Calculated properties

| Crystal | Case | Functional | Remark | Result |
|---|---|---|---|---|
| a-TiO2 with a surface OH coverage of 4.1 per nm² | full inhibitor layer of acetic acid (bound by AcOH + OH* → C2H3O2* + H2O), 1.46 nm² cell, 4.1 molecules per nm² | r2SCAN+rVV10 | one patch of a glass that a learned potential made | absolute energy of the slab's highest occupied level (vs. vacuum) -6.67 eV; slab CBM position on the absolute (vacuum) energy scale -3.80 eV |
| α-cristobalite SiO2(101) surface with 4.9 single silanol groups/nm² | reaction O-TaCl4* + H → O-TaCl3* + HCl (ligand's removal by a hydrogen atom; following O-H* + TaCl5 → O-TaCl4* + HCl; the grafted Ta is bonded to one O and one OH of the surface), 1.63 nm² cell | r2SCAN+rVV10 | - | vacuum-aligned highest occupied eigenvalue of the slab in the final state without any gas-phase product -4.69 eV; slab LUMO energy relative to vacuum after the reaction step (any gaseous product removed) -3.53 eV; reaction-induced change in the cell's outward surface dipole, with any gaseous byproduct removed, relative to the surface before the step -0.23 e Å |
| initially bare monoclinic HfO2 (-111) surface after exchanging 3.1 O nm⁻² for 2 F apiece | 1.31 nm² cell | HSE06//r2SCAN+rVV10 | - | E_HOMO of the slab (vs. vacuum level) -8.12 eV; vacuum-aligned CBM energy of the slab -2.53 eV |
| H-Si(100) surface (2×1, 1 H on each dimer atom) | etch step (*Si)SiBr3 + HBr(g) → *SiH + SiBr4(g) (HBr breaking the last Si-Si back bond; once the site has reacted with 2 HBr), 1.18 nm² cell | r2SCAN+rVV10 | its k-points omit Γ, so the gap may be too wide | pre-reaction highest occupied energy level of the slab with respect to vacuum -5.54 eV; vacuum-aligned LUMO level of the starting slab -3.74 eV |
| H-terminated 4H-SiC(0001) (one H per surface Si atom) | etch step (*C)3SiH + I(g) → (*C)3Si• + HI(g) (I• taking H), 0.98 nm² cell | r2SCAN+rVV10 | on the hexagonally stacked one of this polytype's two terraces | pre-reaction highest occupied energy level of the slab with respect to vacuum -6.13 eV; vacuum-aligned LUMO level of the starting slab -3.29 eV; vacuum-aligned highest occupied level of the product slab, free of gaseous products -5.37 eV; lowest unoccupied energy level of the slab relative to vacuum after the reaction step and removal of any gaseous product -3.63 eV |
| fluorinated α-Al2O3(0001), with 15.3 bridging F per nm² | etch step *AlF3 + HF(g) → *AlF3-F + H (on 1 O) (HF splitting its H-F bond), 1.37 nm² cell | r2SCAN+rVV10 | - | pre-reaction highest occupied energy level of the slab with respect to vacuum -9.32 eV; vacuum-aligned LUMO level of the starting slab -1.61 eV; change in outward dipole moment per cell from the initial surface to the transition state -0.11 e Å |
| m-ZrO2(-111) hydroxylated with 4.5 bridging OH nm⁻² | full inhibitor layer of aniline (bound by aniline + OH* → C6H6N* + H2O), 1.33 nm² cell, 2.3 molecules per nm² | r2SCAN+rVV10 | - | absolute energy of the slab's highest occupied level (vs. vacuum) -5.12 eV; slab CBM position on the absolute (vacuum) energy scale -2.28 eV |
| initially bare GaAs(110), after adsorbing 1.5 Cl per nm² | 1.35 nm² cell | HSE06//r2SCAN+rVV10 | r2SCAN+rVV10 missed its lab check on level shifts | E_HOMO of the slab (vs. vacuum level) -5.77 eV; vacuum-aligned CBM energy of the slab -4.28 eV |
| clean p(2×2)-reconstructed Ge(100) surface with asymmetric (buckled) dimers after uptake of 6.3 H atoms/nm² | 1.28 nm² cell | r2SCAN+rVV10 | this method missed its lab check on level shifts | E_HOMO of the slab (vs. vacuum level) -4.92 eV; vacuum-aligned CBM energy of the slab -3.54 eV |
| (0001)-oriented β-Si3N4 covered by NH2 and NH species at respective areal densities of 6.0 and 6.0 per nm² | etch step (*N)2(*NH)SiH + HF(g) + H2O(g) → (*N)2(*NH)SiF + H2(g) + H2O(g) (HF replacing H, with H2O as the proton's relay), 1.50 nm² cell | r2SCAN+rVV10 | - | pre-reaction highest occupied energy level of the slab with respect to vacuum -4.33 eV; vacuum-aligned LUMO level of the starting slab -0.54 eV; change in outward dipole moment per cell from the initial surface to the transition state -0.01 e Å |
| NiO (100) surface, no adsorbates | 1.38 nm² cell | HSE06-D3(BJ)//r2SCAN+rVV10 | - | E_HOMO of the slab (vs. vacuum level) -5.58 eV; vacuum-aligned CBM energy of the slab -1.87 eV |
| Si2N2O (amorphous, surface groups per nm²: 1.7 NH2, 3.4 OH, 3.4 NH) | etch step (*NH)(*O)SiF2 + HF(g) + HF(g) → (*O)SiF3···*NH2 + HF(g) (HF adding across the Si-N back bond, with a second HF as the proton's relay; once the site has reacted with 1 HF), at the Si that starts bonded to F at 1.58, F at 1.60, O at 1.62 and N at 1.68 Å, 1.18 nm² cell | r2SCAN+rVV10 | its edge-sharing tetrahedra may be unusually reactive; one patch of a glass that a learned potential made; one site of one small amorphous model; the surface is metastable, as it has a lower form | vacuum-aligned highest occupied level of the product slab, free of gaseous products -5.98 eV; lowest unoccupied energy level of the slab relative to vacuum after the reaction step and removal of any gaseous product -1.55 eV; Δμ per cell along the outward normal (final minus initial surface, any gaseous product removed) -0.33 e Å |
| fluorinated wurtzite ZnO(10-10), with 11.9 F per nm² | 1.34 nm² cell | r2SCAN+rVV10 | the surface is metastable, as it has a lower form | E_HOMO of the slab (vs. vacuum level) -7.93 eV; vacuum-aligned CBM energy of the slab -6.14 eV |
| Si0.5Ge0.5(100), with OH on each dimer's Si and H on its Ge, on alternate sides of the row | etch step (*Ge)(*GeH)(*Si)Si(OH) + HF(g) + HF(g) → (*Ge)(*GeH)SiF(OH) + *SiH + HF(g) (HF breaking the Si-Si back bond, with a second HF as the proton's relay), at the Si that starts bonded to O at 1.66, Si at 2.36, Ge at 2.40 and Ge at 2.47 Å, whose 2.36 Å bond breaks, 1.22 nm² cell | r2SCAN+rVV10 | its k-points omit Γ, so the gap may be too wide; one random arrangement of the alloy | pre-reaction highest occupied energy level of the slab with respect to vacuum -4.73 eV; vacuum-aligned LUMO level of the starting slab -3.24 eV; vacuum-aligned highest occupied level of the product slab, free of gaseous products -4.96 eV; lowest unoccupied energy level of the slab relative to vacuum after the reaction step and removal of any gaseous product -3.29 eV |